## Tl2PdCl6 [Fm-3m], temperature: 600, doping: 21
r2SCAN meta-GGA results
conductivity mass with 10²¹ electrons per cm³ at 600 K: 1.02 mₑ
complexity factor with 10²¹ electrons per cm³ at 600 K: 1.5
peak power factor with electrons at 600 K for 10 fs along the best axis: 22.4 μW/(cm K²)
conductivity mass with 10²¹ holes per cm³ at 600 K: 2.45 mₑ
complexity factor with 10²¹ holes per cm³ at 600 K: 4.4
peak power factor with holes at 600 K for 10 fs along the best axis: 64.8 μW/(cm K²)